formula  space group  case  theory  remark  result
orthorhombic Al2GaInSb4  Amm2  germanium incorporated on the gallium sublattice (Ge_Ga) (site 2 of 2), 1/4 substitution  r2SCAN  doubtful  substitutional energy 1.21 eV
tetragonal Cu3SiTe4  I-42m  neutral tellurium vacancy defect (Vac_Te), 32 atoms per supercell, pure elements as reference  PBEsol+D3(BJ)  doubtful: it includes the strain energy of another functional's geometry  formation energy 2.64 eV
tetragonal AgSe5Sn4(1 1 0) slab  I4/m  6.5 Å thin film  PBEsol  -  surface energy σ 0.34 J/m^2
cubic Br6Cs2U(1 1 1) slab  Fm-3m  19.1 Å thin film  r2SCAN  doubtful  WF 4.44 eV